DFT results

Task: estimate the DFT (r2SCAN) result for Sb-doped Zn$_2$SnO$_4$ (P$_{4122}$) with 3.12% of the Zn sites substituted (7.7×10²⁰ cm⁻³) (neutral dopants periodically arranged on sites of symmetry 2 with 4-fold oxygen coordination, undoped lattice constants from r2SCAN, SOC omitted) (remark: not checked against measurements).
Answer: calculated mean Sb s-like gap-state energy above the VB edge 0.960 eV, calculated bottom of the Sb s level in the gap, above the valence band edge 0.71 eV, calculated top of the antimony s level in the band gap relative to the valence band maximum 1.02 eV, electron filling of the in-gap Sb s impurity band 100 % and Sb localization of the in-gap Sb-s level 27 %